{"compound": "hydroxylated bixbyite Y2O3(111), with 3.1 bridging OH per nm²", "system": "surface Y atom (bonded to 5 O, and to C of the adsorbate; 1.3 Å below the adsorbate-free surface's top heavy atom) beside the adsorbed product of the step OH* + aniline → NHPh* + H2O, coverage 0.52 per nm²", "method": "r2SCAN ΔSCF on r2SCAN+rVV10 geometries", "remark": "its lab check passed, but had no case like this; its calibration, in a metal, may not carry over; the product may have lower forms; less sure for a transition metal in a compound", "BE(Y 3d5/2) relative to E_vac of the surface prior to adsorption (single-line experimental calibration) [eV]": 160.09}